Simulation summary

r²SCAN+rVV10 run on densified a-SiO2, one He atom, at one cell's bottleneck, in a ring of 8 Si and 8 O atoms, centred 1.93 Å from the nearest atom of the undisturbed glass, closest contact He to O 2.23 Å (remark: not checked against measurements; the glass is a bond-switching model) finished: permeation barrier (highest point on the lowest-barrier path through the glass, relative to the free gas) = 0.47 eV, diffusion energy barrier ΔE_diff (top of the easiest pathway through the glass, with the lowest-energy site as zero) = 0.50 eV, zero-point energy correction to the permeation barrier = 0.05 eV
r²SCAN+rVV10 run on fluorosilicate glass (SiOF) with 7% F (modelled as Si36F8O68), one H2 molecule, at one cell's bottleneck, in a ring of 12 Si and 12 O atoms, centred 2.5 Å from the nearest atom of the undisturbed glass, closest contact H to O 2.39 Å (remark: not checked against measurements; the glass is a bond-switching model) finished: permeation barrier (highest point on the lowest-barrier path through the glass, relative to the free gas) = 0.02 eV, diffusion energy barrier ΔE_diff (top of the easiest pathway through the glass, with the lowest-energy site as zero) = 0.15 eV, zero-point energy correction to the permeation barrier = 0.07 eV